Simulation summary

monoclinic BaRaPdO3 in C2/c
functional: DFT (LDA)
remark: doubtful: it includes the strain energy of another functional's geometry
energy of mixing from Ra2PdO3 and Ba2PdO3 in the Immm structure: 6.003 meV/atom

monoclinic Ba3RaPd2O6 in C2
functional: r²SCAN+rVV10
remark: doubtful: the cell and its end members may not have kept one structure
energy of mixing from Ra2PdO3 and Ba2PdO3 in the Immm structure: 2.972 meV/atom